(0001)-oriented β-Si3N4 with a mixed surface termination of F (6.0 per nm²) and NH (6.0 per nm²), ligand transfer F* + SiCl3(CH3) → Cl* + SiFCl2(CH3), which hands Cl to a top Si atom (originally bonded to 3 N and 1 F), 1.50 nm² cell | r2SCAN+rVV10 | Bader charge of the reacting F at the TS -0.91 e | Bader charge of the reacting Cl at the TS -0.72 e
gas-phase ion-pair formation e⁻ + NiF(iPr-amd) → NiF⁻ + iPr-amd⁺ (rearranged) + e⁻, iPr-amd: N,N'-diisopropylacetamidinato | B2GP-PLYP-D3(BJ)//ωB97X-D3(BJ) (remark: not checked against measurements; a ground state's spin is unsure) | 0 K thermochemical limit for the reaction 8.10 eV
the aqueous cleavage of the Al-N bond of Al(OH)F(H2O)-NHAl(OH)2(H2O) (a cluster model of AlN) by acid hydrolysis with H3O⁺, 3 further explicit waters, etchant at 1 mol/L, hydrolysis | LC-ωPBE-D3(BJ)/SMD//B3LYP-D4 (remark: this method missed its lab check; the metal has fewer neighbors than in many solids, so may react far more easily than its film; the metal may hold too few waters; ωB97M-V's barriers on metals are below measured ones; forms with a further bridge, which can be much lower, were left out) | ΔG‡ at 25 °C (maximum rise in G from the reactants or any prior minimum) 74.5 kJ/mol | decadic logarithm of the Eyring–Polanyi rate per bond in s⁻¹ at 25 °C with etchant at 1 mol dm⁻³ -0.3
tetragonal tin monoxide, potassium-on-tin substitution next to the hydrogen interstitial, charge 0, C1 but nearly Cs symmetry, atom: the defect's H, with 1 O as neighbours | DFT-r2SCAN (remark: the structure may be metastable in r2SCAN) | largest eigenvalue of the on-site force-constant matrix (all other atoms held fixed) 39.9 eV/Å² | second-largest eigenvalue of the single-atom Hessian (all other atoms frozen) 3.89 eV/Å² | lowest eigenvalue of the single-atom Hessian (all other atoms frozen) 2.19 eV/Å² | decrease in harmonic zero-point energy on replacing hydrogen with deuterium 90 meV
V_N–F complex near the Al2O3/GaN(0001) interface, 6.2 Å into the GaN from interface 2, the N face, (000-1), of GaN against Al2O3 | DFT-HSE06 (remark: one site in one model; a metastable level; this method missed its lab check) | +2/+1 trap level above the GaN valence band edge 2.85 eV | +1/0 trap level above the GaN valence band edge 2.40 eV
amorphous In-Ga-Zn oxide (In:Ga:Zn = 2:1:2), Zn atom (neighbours O at 1.97, 1.98, 2.09 and 2.39 Å; H at 1.70 Å; nearest metal In at 3.07 Å; 1.7 Å from the defect) at interstitial H (charge -1; as H on metal; nearest metals Zn at 1.7 Å, Zn at 1.8 Å, In at 3.0 Å, Ga at 3.0 Å and In at 3.2 Å) | HSE06 on r2SCAN geometries (remark: such values missed their lab check; a learned potential made the glass; usually not the lowest form at this charge) | nuclear quadrupole coupling constant C_Q of ⁶⁷Zn 26.3 MHz | electric field gradient asymmetry parameter 0.70
reaction Al(C2H5)3(g) + 1/2 [Cu(Me-amd)]2(g) → Cu(s) + Al(Me-amd)(C2H5)2(g) + C2H4(g) + 1/2 H2(g), Me-amd: N,N'-dimethylacetamidinate | ωB97M(2) with measured sublimation enthalpies (remark: the same calculation in ωB97M-V missed its lab check) | heat of reaction at 298 K (ΔH) -0.91 eV
trimethylsilylated α-cristobalite SiO2(101), with 2.4 OSiMe3 and 2.4 OH per nm², reaction O-H* + WF6 → O-WF5* + HF (first ligand exchange), 1.63 nm² cell | rev-vdW-DF2//r2SCAN+rVV10 (remark: not checked against measurements) | reactant adsorption energy (negative if bound) -0.22 eV | reaction energy with reactants and products at infinite separation 0.18 eV | reaction energy at the best site found, after byproduct desorption and relative to the separated reactants 0.12 eV | relative energy of the adsorbed product state before desorption (separated reactants = 0) -0.24 eV | desorption energy of the gaseous byproduct 0.42 eV
3C-silicon carbide, magnesium-on-silicon substitution, 3C polytype, charge -1, spin 1/2, about C3v symmetry | DFT-HSE06 | summed spin population Σρ(C) 0.92 electrons | summed spin population Σρ(Mg) 0.05 electrons | summed spin population Σρ(Si) 0.03 electrons
molybdenum phosphide (MoP) [No. 187], platinum-on-molybdenum substitution, rich limits set by the pure elements or spontaneous vacancies, ignoring other compounds | DFT-r2SCAN (remark: not checked against measurements) | heat of solution of bulk platinum at the Mo-rich limit 2.14 eV | heat of solution of bulk platinum at the P-rich limit 0.72 eV
tantalum carbide (TaC) [No. 225], in shear on (110) along [1-10], other stresses relaxed | DFT-PBEsol (remark: past the first instability in r2SCAN) | shear stress (true) at 10.5% applied shear strain 30.6 GPa | shear stress (true) at 14% applied shear strain 36.8 GPa | shear stress (true) at 17.5% applied shear strain 40.3 GPa | shear stress (true) at 21% applied shear strain 40.7 GPa | shear stress (true) at 22.8% applied shear strain 40.0 GPa | shear stress (true) at 24.5% applied shear strain 38.9 GPa
a-ZrO2/a-SiO2 stack, O atom (bonded to 1 Si at 1.63 Å and 2 Zr at 2.17 to 2.33 Å; 4.8 Å from the defect's centre; 0.1 Å into the amorphous ZrO2 from the interface) at an O vacancy (charge +2; 2.8 Å into the amorphous ZrO2 from the interface) in a stack | HSE06 ΔSCF (remark: atoms' shifts narrowly missed their lab check; one small model of the interface; includes a wider rearrangement of the stack; atoms move off their sites) | O 1s chemical shift relative to the same atom in the absence of the defect 1.16 eV
hydrogen interstitial (H_i) in a-In-Hf-Zn-O with In:Hf:Zn = 3:1:2 | HISS (remark: a learned potential made the glass; not checked against measurements; some of its traps are shallow in r2SCAN, and may ionise in a larger cell) | site-to-site standard deviation of the +1/-1 thermodynamic transition level 0.26 eV | σ of ε(+1/-1) over sites, after any downhill hop at each charge 0.25 eV
amorphous ternary oxide containing indium and zinc in a mole ratio of 1 to 1, In atom (bonded to 5 O; 3.62 Å from the defect) at interstitial H (charge -1; as a hydroxyl; nearest metals Zn at 2.3 Å, Zn at 2.5 Å, In at 2.8 Å, Zn at 3.3 Å and In at 3.3 Å) | DFT-r2SCAN (remark: such values missed their lab check, which had only other elements; a learned potential made the glass; it may ionize in a larger cell; metals trap two of the electrons, and in HSE06 such forms are almost never as stable as charge +1) | C_Q(¹¹⁵In) -367 MHz | electric field gradient asymmetry parameter 0.57
reaction of 5 Ti(CH3CH(CH3)O)4 with 12 SiHCl3, both gaseous, to give solid Ti5Si3 plus 9 SiCl4, 20 CH3C(CH3)O and 16 H2 in the gas phase | optB88-vdW//rev-vdW-DF2 (remark: this method missed its lab check, putting depositions too far uphill) | E_elec(products) − E_elec(reactants) 31.58 eV | thermodynamic driving force as ΔG of reaction at 200 °C, each gas at 1 bar 8.44 eV | thermodynamic driving force as ΔG of reaction at 300 °C, each gas at 1 bar 4.40 eV | thermodynamic driving force as ΔG of reaction at 400 °C, each gas at 1 bar 0.36 eV
gaseous Sc(NMe2)2(OH)⁺, doublet, cation of: bis(dimethylamido)(hydroxo)scandium | ωB97X-D3(BJ) | maximum Hirshfeld spin population (α − β) of one N(CH₃)₂ fragment 0.96 | Hirshfeld spin population on the hydroxo ligand 0.00